Computed values

Cs2CePm2Se6 [C2/m]
functional: HSE06
remark: 4f levels left out
computed band gap: 2.12 eV